Task: estimate the PET-OMAD-S (machine-learned potential) result for IrAgCdSn [P21] (-1.6% biaxial strain in the (100) plane).
Answer: strain-induced change in total energy 5.362 meV/atom and average in-plane stress (tensile positive) -3.034 GPa

Task: estimate the PBEsol result for ZrWTe8 [P422] (+2.4% biaxial strain in the (001) plane).
Answer: strain-induced change in total energy 9.499 meV/atom and average in-plane stress (tensile positive) 2.098 GPa

Q: What does PBE+D3(BJ) give for MoSSe [P-6m2] (-1% biaxial strain in the (0001) plane)?
A: The strain-induced change in total energy is 3.160 meV/atom and the average in-plane stress (tensile positive) is -2.613 GPa.

Q: What does PET-OMat-S (machine-learned potential) give for δ′-dititanium nitride (+0.75% biaxial strain in the (001) plane)?
A: The strain-induced change in total energy is 2.039 meV/atom and the average in-plane stress (tensile positive) is 3.341 GPa.

Q: What does PBE give for GaAlN2 [P3m1] (+3% shear strain between [0001] and [1-100])?
A: The strain-induced change in total energy is 3.077 meV/atom and the stress in shear is 2.927 GPa.

Task: estimate the GFN1-xTB (tight binding) result for cubic boron phosphide (-4.5% biaxial strain in the (111) plane).
Answer: strain-induced change in total energy 69.46 meV/atom and average in-plane stress (tensile positive) -22.39 GPa

Q: What does PBEsol give for α-magnesium sulphate (-0.75% uniaxial strain along [010])?
A: The strain-induced change in total energy is 0.337 meV/atom and the uniaxial stress (+ tensile, − compressive) is -0.893 GPa.

Q: What does GFN1-xTB (tight binding) give for GeSn7 [No. 215] (+1.6% uniaxial strain along [110])?
A: The strain-induced change in total energy is 1.528 meV/atom and the uniaxial stress (+ tensile, − compressive) is 0.872 GPa.

Task: estimate the SevenNet-l3i5 (machine-learned potential) result for Ni3MnO4 [No. 10] (+2% biaxial strain in the (001) plane).
Answer: strain-induced change in total energy 7.422 meV/atom and average in-plane stress (tensile positive) 5.805 GPa

Task: estimate the MACE-MPA-0 (machine-learned potential) result for Ni4Pt3Fe5 [No. 6] (-1.2% biaxial strain in the (001) plane).
Answer: strain-induced change in total energy 3.988 meV/atom and average in-plane stress (tensile positive) -4.211 GPa

Q: What does CHGNet 0.3.0 (machine-learned potential) give for an ultrathin sheet of Ge2SSe (+2% uniaxial strain along a shortest lattice vector) (remark: doubtful: it relaxed to a cell whose proportions differ from the given one's by over 8%)?
A: The strain-induced change in total energy is 1.184 meV/atom and the 2D uniaxial stress σ (positive in tension) is 0.456 N/m.

Q: What does PET-MAD-S 1.6 (machine-learned potential) give for SnCsI2Br perovskite [No. 123] (-0.75% uniaxial strain along [100])?
A: The strain-induced change in total energy is 0.296 meV/atom and the uniaxial stress (+ tensile, − compressive) is -0.290 GPa.

Task: estimate the PET-OMAD-S (machine-learned potential) result for Sn5STe4 [No. 139] (-0.75% uniaxial strain along [001]).
Answer: strain-induced change in total energy 0.671 meV/atom and uniaxial stress (+ tensile, − compressive) -0.977 GPa

Q: What does rigid-ion Morse (force field) give for anatase-type stannic oxide (+1% uniaxial strain along [001])?
A: The strain-induced change in total energy is 0.632 meV/atom and the uniaxial stress (+ tensile, − compressive) is 1.527 GPa.

Q: What does SevenNet-0+D3(BJ) (machine-learned potential) give for WMoSe2Te2 [P-6m2] (-0.75% biaxial strain in the (0001) plane)?
A: The strain-induced change in total energy is 1.430 meV/atom and the average in-plane stress (tensile positive) is -1.385 GPa.

Q: What does r²SCAN give for In7Cu2Ag2Au [No. 3] (-3% biaxial strain in the (001) plane) (remark: doubtful)?
A: The strain-induced change in total energy is 8.520 meV/atom.

Q: What does PET-OMAD-S (machine-learned potential) give for InAlO3 [No. 161] (-1.6% biaxial strain in the (0001) plane)?
A: The strain-induced change in total energy is 7.384 meV/atom and the average in-plane stress (tensile positive) is -7.398 GPa.

Q: What does EAM (force field) give for CoNi2Cu3 [Pmmm] (-2% uniaxial strain along [010])?
A: The strain-induced change in total energy is 1.476 meV/atom and the uniaxial stress (+ tensile, − compressive) is -2.006 GPa.

Q: What does PBE give for Nb8C3N5 [No. 47] (+1% biaxial strain in the (001) plane) (remark: doubtful)?
A: The strain-induced change in total energy is 2.802 meV/atom.

Q: What does LDA give for WO3 [Cmcm] (+4.5% shear strain between [001] and [100])?
A: The strain-induced change in total energy is 5.886 meV/atom and the stress in shear is 3.104 GPa.

Q: What does SevenNet-0 (machine-learned potential) give for Bi2Mg2Yb [No. 164] (+2.4% biaxial strain in the (0001) plane, other dimensions held)?
A: The strain-induced change in total energy is 6.194 meV/atom and the average in-plane stress (tensile positive) is 1.281 GPa.

Q: What does GFN1-xTB (tight binding) give for PbSi9 [No. 82] (+3.6% shear strain between [110] and [001])?
A: The strain-induced change in total energy is 4.753 meV/atom and the stress in shear is 1.800 GPa.

Task: estimate the MACE-MPA-0 (machine-learned potential) result for ilmenite cadmium metastannate [No. 148] (-1% biaxial strain in the (0001) plane).
Answer: strain-induced change in total energy 2.364 meV/atom and average in-plane stress (tensile positive) -2.817 GPa

Task: estimate the LDA result for Cu2ZnGeTe4 [I-42m] (+1.6% biaxial strain in the (001) plane).
Answer: strain-induced change in total energy 2.785 meV/atom and average in-plane stress (tensile positive) 1.099 GPa

Q: What does PBE give for hexagonal cesium magnesium trichloride [No. 194] (+0.5% biaxial strain in the (0001) plane)?
A: The strain-induced change in total energy is 0.017 meV/atom and the average in-plane stress (tensile positive) is 0.146 GPa.

Q: What does PBE give for AlGa2LuO6 [No. 8] (-1.5% biaxial strain in the (001) plane)?
A: The strain-induced change in total energy is 5.047 meV/atom and the average in-plane stress (tensile positive) is -4.457 GPa.

Q: What does PBE+D3(BJ) give for zirconium tetraiodide (ZrI4) [No. 13] (+2.4% uniaxial strain along [100], other dimensions held)?
A: The strain-induced change in total energy is 1.095 meV/atom and the uniaxial stress (+ tensile, − compressive) is 0.415 GPa.

Task: estimate the revPBE+D3(BJ) result for bismuth telluride chloride (BiTeCl) [No. 186] (+2% biaxial strain in the (0001) plane).
Answer: strain-induced change in total energy 4.130 meV/atom and average in-plane stress (tensile positive) 1.021 GPa

Task: estimate the PBEsol result for Zr2PbBaO6 [No. 25] (+1.6% uniaxial strain along [001]).
Answer: strain-induced change in total energy 1.776 meV/atom and uniaxial stress (+ tensile, − compressive) 2.341 GPa

Task: estimate the PBEsol result for GaInPSb [No. 25] (-1% biaxial strain in the (001) plane).
Answer: strain-induced change in total energy 1.550 meV/atom and average in-plane stress (tensile positive) -0.892 GPa

Q: What does GFN1-xTB (tight binding) give for Ga8P3As3Sb2 [No. 6] (+5.4% shear strain between [001] and [010])?
A: The strain-induced change in total energy is 4.970 meV/atom and the stress in shear is 1.203 GPa.

Q: What does GFN1-xTB (tight binding) give for Al4GaP5 [No. 160] (+3% biaxial strain in the (0001) plane, other dimensions held)?
A: The strain-induced change in total energy is 19.00 meV/atom and the average in-plane stress (tensile positive) is 4.385 GPa.